{"compound": "freestanding ZrO2 membrane with (-101) faces and 8 cation layers, derived from the monoclinic P21/c polymorph", "system": "3 substitutional (NH)_O per 35 Å² of each surface", "method": "r²SCAN+rVV10", "remark": "not checked against measurements", "ECN of cation layer 1 from each surface, averaged over the two sides": 5.8, "ECN of cation layer 2 from each surface, averaged over the two sides": 6.7, "ECN of cation layer 3 from each surface, averaged over the two sides": 6.75, "ECN of cation layer 4 from each surface, averaged over the two sides": 6.7}
{"compound": "a free-standing (110) film of 8 cation layers cut from monoclinic (P21/c) HfO2", "system": "with 3 × (O replaced by NH) on each face per 38 Å² cell", "method": "r²SCAN+rVV10", "remark": "not checked against measurements", "ECN of cation layer 1 from each surface, averaged over the two sides": 5.3, "ECN of cation layer 2 from each surface, averaged over the two sides": 6.4, "ECN of cation layer 3 from each surface, averaged over the two sides": 6.8, "ECN of cation layer 4 from each surface, averaged over the two sides": 6.7}
{"compound": "a free-standing (-111) film of 5 cation layers cut from monoclinic (P21/c) Hf0.5Zr0.5O2", "system": "Hf and Zr in alternate planes, with 6 H2O taken up on each face per 44 Å² cell", "method": "r²SCAN+rVV10", "remark": "not checked against measurements; some molecules are loosely bound and turn easily; sensitive to the arrangement of H", "cation layer 1 effective coordination number (layers numbered from the higher-vacuum-level side)": 6.8, "cation layer 2 effective coordination number (layers numbered from the higher-vacuum-level side)": 6.7, "cation layer 3 effective coordination number (layers numbered from the higher-vacuum-level side)": 6.7, "cation layer 4 effective coordination number (layers numbered from the higher-vacuum-level side)": 6.7, "cation layer 5 effective coordination number (layers numbered from the higher-vacuum-level side)": 6.8}